Simulation summary

formula, space group, method, result
Hf2NbO8Zr, "Pmm2, orthorhombic", GGA-PBE, crystallographic density Dx 8.281 g/cm3; average distance from each atom to its closest neighbor 2.061 Å; cell parameter a 3.591 Å; b lattice parameter 3.592 Å; c 10.40 Å; mean distance d_avg of the 4 nearest atoms from the Nb site 2.044 Å
CrHfNO, "R3m, rhombohedral", GGA-PBEsol, crystallographic density Dx 10.60 g/cm3; average distance from each atom to its closest neighbor 2.077 Å; cell parameter a 3.108 Å; c 14.63 Å; mean distance d_avg of the 6 nearest atoms from the Cr site 2.169 Å
BiPd2Zn, "Fm-3m, cubic", GGA-PBEsol, crystallographic density Dx 11.77 g/cm3; average distance from each atom to its closest neighbor 2.816 Å; cell parameter a 6.503 Å; mean distance d_avg of the 8 nearest atoms from the Zn site 2.816 Å
GaHPbSn, "P3m1, trigonal", GGA-PBE, crystallographic density Dx 7.535 g/cm3; cell parameter a 4.510 Å; c 4.962 Å; mean distance d_avg of the 3 nearest atoms from the Pb site 2.610 Å